Computed values

We ran RPBE on a Mn monomer on Rh(111) (remark: the same calculation in r2SCAN+rVV10 missed its lab check on barriers) and found that its activation energy for adatom hopping along the easiest direction is 0.113 eV.